Compound; Space group; Functional; Remark; Volume per atom [Å^3/atom]
Pb2Se3; C2/c; PET-OMAD-S (machine-learned potential); doubtful: it relaxed to a cell whose proportions differ from the given one's by over 8%; 27.2
BiIPb2; R-3m; DFT (PBEsol); -; 35.8
Ag2Pt3Ti; Cmmm; r²SCAN+SOC; -; 15.7
GaMoRh2; I4/mmm; MACE-MPA-0 (machine-learned potential); -; 14.4